Calculated properties

Calculations on ScLaPS (R3m) with rMS-RPBEl yield an energy of formation of -1.80 eV/atom.

With DFT (r2SCAN), we obtain for Al3In4P2Sb5 (R3m) an energy of formation of -0.25 eV/atom.

With r²SCAN+rVV10, we obtain for CuNCO (Cmcm) (remark: doubtful: it includes the strain energy of another functional's geometry) an energy of formation of 0.31 eV/atom.

With DFT (r2SCAN), we obtain for NbY6Se12 (R-3) an energy of formation of -1.78 eV/atom.

With DFT-PBEsol, we obtain for GaNb5 (P2/m) (remark: doubtful: it relaxed to a cell whose proportions differ from the given one's by over 8%) an energy of formation of -0.14 eV/atom.

Calculations on Sc3Bi2AgSe8 (R3m) with r²SCAN+D3(BJ)-ATM+SOC yield an energy of formation of -1.16 eV/atom.

With hybrid DFT (HSE06), we obtain for Ta4GeSn3 (Cm) an energy of formation of 0.18 eV/atom.

Calculations on SnZrO4 (I4_1/a) with DFT (LDA) (remark: doubtful: it includes the strain energy of another functional's geometry) yield an energy of formation of -2.85 eV/atom.

With DFT-PBEsol, we obtain for ZrHfY4N6 (C2/m) an energy of formation of -1.90 eV/atom.

Calculations on alpha-ThSi2-type LaSi2 (I41/amd) with r²SCAN+rVV10 yield an energy of formation of -0.73 eV/atom. As measured, LaSi2 (I41/amd) has a formation enthalpy of -183 kJ/mol (298 K).

With DFT (LDA), we obtain for Sn2GeSi (P3m1) (remark: doubtful: it includes the strain energy of another functional's geometry) an energy of formation of 0.18 eV/atom.

Calculations on ZnBaS2O8 (R-3) with RPA@r²SCAN yield an energy of formation of -2.02 eV/atom.

Calculations on Ca3Be2Cu2As4 (P-3m1) with vdW-DF-cx (remark: doubtful: it includes the strain energy of another functional's geometry) yield an energy of formation of -0.73 eV/atom.

With hybrid DFT (HSE06), we obtain for Sc2CS (P6_3/mmc) an energy of formation of -1.54 eV/atom.

With RPA@r²SCAN, we obtain for PtF3 (R-3c) an energy of formation of -1.01 eV/atom.

Calculations on TlScCdF6 (P312) with r²SCAN+SOC yield an energy of formation of -3.09 eV/atom.

With PET-OMat-S+D3(BJ) (machine-learned potential), we obtain for Cu2KRbSe2 (P-3m1) an energy of formation of -0.64 eV/atom.

Calculations on Cu2HgPbS2Se2 (Fmm2) with LAK (remark: doubtful: it includes the strain energy of another functional's geometry) yield an energy of formation of -0.26 eV/atom.

With optB88-vdW, we obtain for TiSi4C5 (P3m1) an energy of formation of -0.23 eV/atom.

Calculations on Al2ZnAuLa (I-4m2) with r²SCAN+D4 yield an energy of formation of -0.61 eV/atom.

With DFT (r2SCAN), we obtain for Cd3BeMg2Te6 (P3m1) an energy of formation of -0.66 eV/atom.

With DFT (r2SCAN), we obtain for SnInAg (R-3m) an energy of formation of 0.09 eV/atom.

Calculations on zinc-blende beryllium telluride with RPA@r²SCAN yield an energy of formation of -0.56 eV/atom.

With MACE-MPA-0 (machine-learned potential), we obtain for CuPS (Pmn2_1) an energy of formation of -0.06 eV/atom.